compound  space group  case  theory  result
TiRhAs  P-62m  -  PET-OMAD-S (machine-learned potential)  arithmetic mean of the Voigt and Reuss shear moduli 67.61 GPa; polycrystalline Young's modulus (Hill) 180.5 GPa; elastic modulus C11 271.2 GPa; elastic modulus C12 140.1 GPa; elastic modulus C13 143.0 GPa; elastic modulus C33 247.6 GPa
WMo3Se2Te6  Cm  neutral Se on the Te site (Se(Te)) (site 4 of 6), 24-atom cell, from the pure elements  r²SCAN+rVV10  formation enthalpy -0.6 eV